First-principles data

According to DFT-PBEsol, LiI (Fm-3m) (+2% uniaxial strain along [001]) has a D_calc of 4.279 g/cc, a mean nearest-neighbour (NN) spacing of 2.938 Å, a shortest I–X distance (X in the first shell) of 2.938 Å, a maximum first-shell I–neighbour separation r_max of 3.009 Å and an average lateral strain of -0.424 %. In the lab, unstrained LiI (Fm-3m) shows a density of 4.06 g/cm³ (activated scintillator).

According to DFT-PBEsol, ordered AlP0.75As0.25 (P-4m2, #115) has a D_calc of 2.719 g/cc, a mean nearest-neighbour (NN) spacing of 2.384 Å, a unit-cell parameter a of 3.906 Å, a c-axis lattice parameter of 11.04 Å and a mean distance between the aluminum site and the 4 closest atoms of 2.392 Å.

According to DFT-PBEsol, HgGaO2 (P6_3/mmc, #194) has a D_calc of 9.641 g/cc, a mean nearest-neighbour (NN) spacing of 2.086 Å, a unit-cell parameter a of 2.999 Å, a c-axis lattice parameter of 13.37 Å and a mean distance between the mercury site and the 2 closest atoms of 2.339 Å.

According to DFT (r2SCAN), ordered Ga0.5In0.5Sb (C222, #21) has a D_calc of 6.953 g/cc, a mean nearest-neighbour (NN) spacing of 2.903 Å, a unit-cell parameter a of 3.162 Å, a unit-cell edge length b of 8.018 Å, a c-axis lattice parameter of 8.065 Å and a mean distance between the indium site and the 6 closest atoms of 3.089 Å.

At the DFT-PBEsol level, Li2CGe (P63/mmc) shows a D_calc of 3.266 g/cc, a mean nearest-neighbour (NN) spacing of 2.271 Å, a unit-cell parameter a of 2.719 Å, a c-axis lattice parameter of 15.65 Å and a mean distance between the lithium site and the 3 closest atoms of 2.122 Å.

At the DFT-PBEsol level, YPt2Sn (Fm-3m) shows a D_calc of 13.04 g/cc, a mean nearest-neighbour (NN) spacing of 2.913 Å, a unit-cell parameter a of 6.728 Å and a mean distance between the platinum site and the 8 closest atoms of 2.913 Å.

At the DFT-PBEsol level, Zr3ScN4 (Pm-3m) shows a D_calc of 6.679 g/cc, a mean nearest-neighbour (NN) spacing of 2.266 Å, a unit-cell parameter a of 4.533 Å, an average distance from Zr to its 6 nearest neighbors of 2.266 Å and an average distance from Sc to its 6 nearest neighbors of 2.266 Å.

According to DFT-PBEsol, NbRuAgAl (I-4m2, #119) has a D_calc of 8.816 g/cc, a mean nearest-neighbour (NN) spacing of 2.685 Å, a unit-cell parameter a of 3.797 Å, a c-axis lattice parameter of 8.594 Å and a mean distance between the niobium site and the 12 closest atoms of 2.806 Å.

According to DFT-PBEsol, AlGaP2 (P-4m2) has a D_calc of 3.245 g/cc, a mean nearest-neighbour (NN) spacing of 2.362 Å, a unit-cell parameter a of 3.859 Å, a c-axis lattice parameter of 5.452 Å and a mean distance between the aluminum site and the 4 closest atoms of 2.364 Å.

According to DFT-PBEsol, RhPtNiAl3 (P4mm) has a D_calc of 9.264 g/cc, a mean nearest-neighbour (NN) spacing of 2.541 Å, a unit-cell parameter a of 2.931 Å, a c-axis lattice parameter of 9.133 Å and a mean distance between the rhodium site and the 14 closest atoms of 2.741 Å.

According to DFT-PBEsol, Ni2In-type Mg2Sn has a D_calc of 4.131 g/cc, a mean nearest-neighbour (NN) spacing of 2.960 Å, a unit-cell parameter a of 5.001 Å, a c-axis lattice parameter of 6.209 Å and a Mg-site bond distance averaged over the first neighbor shell of 3.204 Å. As measured, Mg2Sn (cubic, Fm-3m) has a density of 3.6 g/cm³ (298 K).

At the DFT-PBEsol level, AlGaN2 (R-3m) shows a D_calc of 5.849 g/cc, a mean nearest-neighbour (NN) spacing of 2.055 Å, a unit-cell parameter a of 2.925 Å, a c-axis lattice parameter of 14.33 Å and a mean distance between the aluminum site and the 6 closest atoms of 2.040 Å.

According to DFT-PBEsol, C15 ZrV2 (Fd-3m, #227) has a D_calc of 6.713 g/cc, a mean nearest-neighbour (NN) spacing of 2.713 Å, a unit-cell parameter a of 7.257 Å and a mean distance between the vanadium site and the 6 closest atoms of 2.566 Å. In experiments on ZrV2 (Fd-3m), the density is 6.4 g/cm³ and a = 7.442 Å (C15).

At the DFT-PBEsol level, B2 CoAl (Pm-3m, #221) (-1.6% biaxial strain parallel to (001)) shows a D_calc of 6.444 g/cc, a mean nearest-neighbour (NN) spacing of 2.432 Å, a shortest Al–X distance (X in the first shell) of 2.432 Å, a maximum first-shell Al–neighbour separation r_max of 2.432 Å and a perpendicular strain ε⊥ along the (001) normal of 1.665 %. When unstrained CoAl (B2, Pm-3m) is measured, the density is 6.14 g/cm³ (from lattice parameters).

At the DFT-PBEsol level, LaY3As4 (Pm-3m, #221) shows a D_calc of 5.854 g/cc, a mean nearest-neighbour (NN) spacing of 2.924 Å, a unit-cell parameter a of 5.849 Å, an average distance from Y to its 6 nearest neighbors of 2.924 Å and an average distance from La to its 6 nearest neighbors of 2.924 Å.

At the DFT-PBEsol level, LiInSi (F-43m) shows a D_calc of 4.183 g/cc, a mean nearest-neighbour (NN) spacing of 2.683 Å, a unit-cell parameter a of 6.197 Å and a mean distance between the silicon site and the 8 closest atoms of 2.683 Å.

At the DFT-PBEsol level, NaCl-type BaSe (+2% biaxial strain parallel to (001)) shows a D_calc of 4.924 g/cc, a mean nearest-neighbour (NN) spacing of 3.260 Å, a shortest Se–X distance (X in the first shell) of 3.260 Å, a maximum first-shell Se–neighbour separation r_max of 3.345 Å and a perpendicular strain ε⊥ along the (001) normal of -0.577 %. Experiment gives unstrained BaSe (cubic, Fm-3m) a density of 5.02 g/cm³ (298 K).

According to DFT-PBEsol, Ca2As (I4/mmm) has a D_calc of 3.252 g/cc, a mean nearest-neighbour (NN) spacing of 2.979 Å, a unit-cell parameter a of 4.488 Å, a c-axis lattice parameter of 15.72 Å and a mean distance between the arsenic site and the 9 closest atoms of 3.140 Å. When it is measured, a = 4.63, c = 15.56 Å (tetragonal).

According to DFT-PBEsol, SbAuPdSn (P3m1) has a D_calc of 10.59 g/cc, a mean nearest-neighbour (NN) spacing of 2.752 Å, a unit-cell parameter a of 4.216 Å, a c-axis lattice parameter of 5.541 Å and a mean distance between the antimony site and the 6 closest atoms of 2.804 Å.

At the DFT-PBEsol level, ordered AlSb0.25P0.75 (P-43m, #215) shows a D_calc of 2.992 g/cc, a mean nearest-neighbour (NN) spacing of 2.422 Å, a unit-cell parameter a of 5.636 Å, an average distance from Sb to its 4 nearest neighbors of 2.570 Å and an average distance from P to its 4 nearest neighbors of 2.400 Å.

At the DFT-PBEsol level, Sr3La (Pm-3m) shows a D_calc of 3.589 g/cc, a mean nearest-neighbour (NN) spacing of 4.036 Å, a unit-cell parameter a of 5.707 Å, an average distance from Sr to its 12 nearest neighbors of 4.036 Å and an average distance from La to its 12 nearest neighbors of 4.036 Å.

According to DFT-PBEsol, InAg2Sb (P-6m2, #187) has a D_calc of 8.387 g/cc, a mean nearest-neighbour (NN) spacing of 2.808 Å, a unit-cell parameter a of 4.324 Å, a c-axis lattice parameter of 5.530 Å and a mean distance between the silver site and the 8 closest atoms of 2.832 Å.

At the DFT-PBEsol level, Ag2InGaTe4 (I-4, #82) shows a D_calc of 6.021 g/cc, a mean nearest-neighbour (NN) spacing of 2.688 Å, a unit-cell parameter a of 6.346 Å, a c-axis lattice parameter of 12.47 Å, an average distance from In to its 4 nearest neighbors of 2.807 Å and an average distance from Ga to its 4 nearest neighbors of 2.642 Å.

At the DFT-PBEsol level, ordered In0.25Ga0.75Sb (P-4m2, #115) shows a D_calc of 5.600 g/cc, a mean nearest-neighbour (NN) spacing of 2.676 Å, a unit-cell parameter a of 4.397 Å, a c-axis lattice parameter of 12.44 Å and a mean distance between the antimony site and the 4 closest atoms of 2.694 Å.